ωB97X-D3(BJ) gives the insertion reaction AlH(CH₃)₂ + GeH₂ → AlH(GeH₂CH₃)(CH₃) in the gas phase a molar reaction entropy ΔrS at T = 298 K and p = 1 bar of -149.8 J/(mol K) and a zero-point energy correction to the reaction enthalpy of 17.1 kJ/mol. HSE06 on r2SCAN geometries gives an O atom (bonded to 1 Ga and 3 Zn; 3.19 Å from the defect) at an O vacancy holding one H (charge +1; as H on metal; the missing O was bonded to 1 In, 1 Ga and 2 Zn; nearest metals Zn at 1.9 Å, Zn at 2.0 Å, Ga at 2.4 Å, In at 2.4 Å and Zn at 2.9 Å) in amorphous In-Ga-Zn oxide (In:Ga:Zn = 1:3:6) (remark: such values missed their lab check; a learned potential made the glass) a nuclear quadrupole coupling constant C_Q of ¹⁷O of -3.21 MHz. DFT-r2SCAN gives amorphous Ta₄₀W₃₅Si₂₅ with one W atom replaced by Ge (mean value over the sites sampled) (remark: not checked against measurements; a learned potential made the glass; only 1 site gave a value; sites were chosen for an easy hop of the host's atom) an Eb(solute–V_W), neighbouring pair, positive for attraction of 0.30 eV, an Em (hop into adjacent W vacancy) of 1.26 eV and an activation energy of the vacancy hop relative to that of W itself (difference in barriers minus vacancy binding) of -1.81 eV. DFT-HSE06 gives the carbon-carbon pair (CSi–CSi) in 4H-SiC (lowest-energy structure taken separately for each charge) (remark: not checked against measurements) a ΔEf (q = +2, EF = E_VBM) at a hydrostatic volume change ΔV/V0 = -1.5% of -336 meV, a ΔEf (q = +2, EF = E_VBM) at a hydrostatic volume change ΔV/V0 = +1.5% of 312 meV, a change in defect formation energy at -2% biaxial strain in the (001) plane for charge state +2, with the Fermi level at the VBM of -652 meV, a change in defect formation energy at +2% biaxial strain in the (001) plane for charge state +2, with the Fermi level at the VBM of 708 meV, a ΔE_form (-1% strain, uniaxial stress ∥ [100], q = +2, EF at VBM, most stable orientation) of -91 meV and a ΔE_form (+1% strain, uniaxial stress ∥ [100], q = +2, EF at VBM, most stable orientation) of 107 meV. ωB97M-V/SMD//B3LYP-D4 predicts that the oxidation of the Si-Si bond in the SiH₃-SiH₃ cluster (a model for silicon) by the HO₂⁻ anion in aqueous medium (1 additional explicit water molecule(s), etchant 1 mol/L, stepwise oxidation) (remark: this method missed its lab check; with so few waters the barrier may be far off) has a gas-phase electronic term ΔE‡_gas of the Gibbs energy of activation at 25 °C of -120.7 kJ/mol, an implicit solvation term in ΔG‡ (25 °C) of 114.0 kJ/mol, a ΔZPVE term in ΔG‡ (25 °C) of 3.5 kJ/mol, a thermal enthalpy component of the free energy barrier at 25 °C of 0.9 kJ/mol and a ΔG‡ − ΔH‡ at 25 °C (entropic term, −TΔS‡) of 40.0 kJ/mol. PBE0-D3(BJ)//ωB97X-D3(BJ) gives the reaction Cu(acac) + HI → CuH(acac)I in the gas phase (acac: acetylacetonate) (remark: the same calculation in ωB97M-V missed its lab check on transition metals' reaction enthalpies; a species has a lower, rearranged form; a species is a high-lying triplet, not what would really form) a molar reaction enthalpy ΔrH at T = 298 K of 62.1 kJ/mol. PBEsol + Landauer transport gives the Σ3 (111) symmetric tilt grain boundary about the [11̄0] axis in CsCl-type NiAl, with Ta substituting for Ni (7.04 solutes per nm² of boundary) (remark: the same calculation in r2SCAN missed its lab check on pure metals' clean boundaries; the solute changed the boundary's structure; may not be converged) an excess specific resistance relative to the clean boundary of 1.03 fΩ m², a Sharvin-corrected specific resistance of 1.71 fΩ m², an average electron reflection coefficient of 64.9 % and an area-normalised Landauer conductance, G/A of 0.3804 ×10¹⁵ S/m². DFT-r2SCAN predicts that calcium incorporated on the germanium sublattice (CaGe) in zinc blende GeSi has a nearest-neighbour Ca–Si distance, charge state +1 of 2.74 Å and a Ca off-site displacement, q = +1 of 1.21 Å. RPBE ΔSCF on r2SCAN+rVV10 geometries predicts that an O atom (bonded to C; one of 5 alike) of intact adsorbed Cr(CO)6 on clean NiSi(010) surface (indexed in Pnma with b as the shortest axis) (θ = 0.89 nm⁻²) (remark: its lab check passed, but had no case like this; the thin slab distorts; the surface is metastable, as it has a lower form; at best metastable, as a reacted form is lower) has a binding energy of the O 1s photoemission line (zero at the Fermi level, calibrated using one measured line) of 532.74 eV. optB88-vdW//rev-vdW-DF2 predicts that fluorine transfer to the surface (WOF₄* → WOF₃* + F*) on tetragonal WSi₂(112) with Si termination and an initial F adatom density of 14.5 nm⁻² (lateral cell area: 1.24 nm²) (remark: the same calculation in rev-vdW-DF2 missed its lab check on clean surfaces' barriers; the layer has a lower arrangement that the search missed; the surface itself rearranges; the layer rearranges into a higher form than its reference, and a lower one may exist; may include a further rebuilding of the surface; it binds differently on the clean surface; the clean surface's value is doubtful) has a ΔEa,app (covered − clean), with gas-phase reference states of 1.95 eV. transition-state theory on r2SCAN+rVV10 predicts that the reaction O-H* + Ge2H6 → O-GeH3* + GeH4 (first ligand exchange; GeH3 = germyl) on α-cristobalite SiO₂(101) slab with 4.9 single Si–OH groups per square nanometer of surface (lateral cell size 1.63 nm²) (remark: this method missed its lab check on barriers) has a log10 of the reaction rate per free site (s⁻¹) from the gas phase at 1 Torr and 100 °C of -20.4, a log10 of the reaction rate per free site (s⁻¹) from the gas phase at 1 Torr and 200 °C of -15.9, a log10 of the reaction rate per free site (s⁻¹) from the gas phase at 1 Torr and 300 °C of -13.0, a log10 of the reaction rate per free site (s⁻¹) from the gas phase at 1 Torr and 400 °C of -10.9, a decadic logarithm of the unimolecular rate constant (s⁻¹) for reaction of the adsorbed complex at 100 °C of -13.9 and a decadic logarithm of the unimolecular rate constant (s⁻¹) for reaction of the adsorbed complex at 200 °C of -8.6. rev-vdW-DF2 predicts that Ir(acac)3* → Ir(CH₃C(O)CC(CH₃)O)(acac)2* + H* on NH-modified Ir(211) (NH coverage 5.5 nm⁻²) (1.82 nm² cell, acac: acetylacetonate) (remark: the layer rearranges into a higher form than its reference, and a lower one may exist; the search may have missed a lower arrangement of the layer) has a transition-state C–H bond length for the bond being broken of 1.63 Å, a magnitude of the imaginary frequency at the transition state in the rigid-slab approximation of 769 cm-1, a net adsorbate charge at the transition state from Bader analysis of -0.40 e and a zero-point energy contribution to the forward activation barrier of -0.20 eV. r2SCAN+rVV10 gives polar orthorhombic (Pca21) Hf₀.₅Zr₀.₅O₂ with Be on 3.12% of the cation sites and compensating vacancies on 1.56% of the O sites (uniform cation-plane-crossing switching path through Pbcm (oxygen crosses), (001) film, ε_biax = 0%, one quasirandom Zr₁₆Hf₁₅BeO₆₃ cell) a transition-state volume per cation of 32.80 Å^3 and a calculated energy gap (at the transition state) of 3.97 eV. r2SCAN + dilute-defect thermodynamics gives Al₆Re in Cmcm (0.2 at.% Re-rich) (remark: this method missed its lab check on diffusion in compounds; a lower path may exist) an effective activation energy for diffusion via Re interstitials along the b axis at 300 °C (formation + migration) of 2.53 eV. r2SCAN + Kubo-Greenwood on PBEsol geometries predicts that O atoms randomly occupying interstitial sites in CoSi in P2₁3 (3.1 per 100 host sites, ferromagnetic initial configuration, static lattice, directionally averaged, two-current model) (remark: not checked against measurements; spin mixing could raise it; unreliable and perhaps mostly an artifact, as the method gives even the perfect crystal a sizable resistivity; the host has few or slow carriers, so it may be off severalfold; this functional tends to overestimate metals' moments) has a residual resistivity ρ0 of 605 μΩ cm and a residual resistivity per unit defect concentration of 190 μΩ cm per % of sites. r2SCAN+rVV10 predicts that the reaction O-H* + MgCp2 → O-Mg(C5H5)* + CpH (first ligand exchange) on hydroxylated m-HfO₂(001) (7.6 bridging OH nm⁻²) (lateral cell area of 1.06 nm²) has a transition-state interatomic distance of the H–C bond made in the reaction of 1.38 Å, a transition-state interatomic distance of the Mg–O bond made in the reaction of 2.03 Å, a TS bond length of the O–H bond that is cleaved of 1.27 Å, a length of the shortest of 5 scissile Mg–C bonds in the TS geometry of 2.62 Å, a TS bond length r(Mg–C), longest of 5 bonds broken in the reaction of 3.97 Å and a lower bound on the magnitude of the imaginary frequency at the transition state of 1045 cm-1. DD-PBE0 on HSE06 geometries gives the germanium-strontium pair (GeZr–SrZr) in monoclinic ZrO₂ (charge -1, spin 1/2, about C1 symmetry, nucleus: O with 1 O at 2.12 Å and 3 Zr at 2.13 to 2.16 Å, with the most spin) (remark: this charge is never the stable one) a ¹⁷O isotropic hyperfine coupling constant of -67.3 MHz, a ¹⁷O anisotropic hfi parameter (A∥ − a)/2 of -81.1 MHz, a ¹⁷O quadrupole coupling constant of -7.08 MHz and a site spin magnetisation (Voronoi-cell integration) of 0.496 electrons. r2SCAN on r2SCAN+rVV10 geometries gives a C atom (in C2H5; bonded to 2 H and C, and to Ga of the surface; one of 2 alike) of reacted AlEt3 (split into C2H5Al (on Ga and N) and 2 × C2H5 (on Ga)) on clean GaN(101̄0) slab (θ = 1.01 nm⁻²) (remark: other products may be lower) a Bader charge on C in the ground state of -0.35 e, a q_Bader(C) with the core hole (hole charge included) of -1.16 e, a number of electrons gained by the adsorbate on core-hole formation from Bader analysis, which overestimates the charge transfer of 0.38 and an initial-state ΔBE(C 1s) range across like atoms (max − min) of 0.12 eV. BEEF-vdW on rev-vdW-DF2 geometries gives an ordered monolayer of the sulfonic acid C10H5F17O3S (R-SO3H → RSO3* + ½ H2, R = 1H,1H,2H,2H-perfluorodecyl) on pristine Ag(111) (remark: not checked against measurements; a small difference, which magnifies errors) a differential reaction energy per molecule from 2.32 to 2.78 molecules/nm² (negative = favorable) of -2.2 eV and a differential reaction energy per molecule from 2.78 to 3.47 molecules/nm² (negative = favorable) of -1.5 eV. DFT-r2SCAN gives the silicon-vacancy pair (SiY–VY) in bixbyite Y₂O₃ (charge state -2, at the Y site coordinated by 6 O at 2.25–2.33 Å) (remark: such values missed their lab check, which had only other elements) an initial-state chemical shift of the yttrium 3d binding energy for one atom 4.0 Å from the centre of the defect, referenced to the perfect lattice of -0.70 eV, an initial-state chemical shift of the yttrium 3d binding energy for one atom 4.6 Å from the centre of the defect, referenced to the perfect lattice of -0.69 eV, an initial-state chemical shift of the yttrium 3d binding energy for one atom 4.8 Å from the centre of the defect, referenced to the perfect lattice of -0.79 eV and an initial-state chemical shift of the yttrium 3d binding energy for one atom 4.9 Å from the centre of the defect, referenced to the perfect lattice of -0.87 eV. DFT-HSE06 predicts that carbon incorporated on the zinc sublattice (CZn) in zinc blende ZnSe has a nearest-neighbour C–Se distance, charge state -1 of 1.73 Å and a C off-site displacement, q = -1 of 2.79 Å. r2SCAN+rVV10 predicts that wurtzite ZnO doped with Al (12.5% of cation sites), charge-compensated by cation vacancies (6.25% of cation sites) (zero stress, single Zn₃₉Al₆O₄₈ SQS, homogeneous polarization switching via the nonpolar h-BN-like phase) has a transition-state volume per cation of 21.77 Å^3, a lattice parameter ratio c/a of the transition-state structure of 1.306 and a calculated energy gap (at the transition state) of 1.62 eV. DFT-r2SCAN gives an unsupported (111) film with a thickness of 0.71 nm, made of Au in Fm3̄m (slab of 3 atomic layers, ordered H adlayer (6.8 atoms/nm²) on the top surface, 300 K, transport along [12̄1]) (remark: not checked against measurements; the adsorbed layer is unstable against desorbing as molecules) a G_ball/W (ΔEF = -0.2 eV) of 6.74 G₀/nm, a G_ball/W (ΔEF = -0.1 eV) of 7.20 G₀/nm, a G_ball/W (ΔEF = +0.1 eV) of 6.03 G₀/nm and a G_ball/W (ΔEF = +0.2 eV) of 5.97 G₀/nm. r2SCAN on HSE06 geometries gives substitutional yttrium (YC) in diamond (C) (charge 0, spin 1/2, about Cs symmetry, nucleus: C with 4 C at 1.50 to 1.56 Å, 2.16 Å from the atom with the most spin, mean of 2 alike) a site spin magnetisation (Voronoi-cell integration) of 0.009 electrons.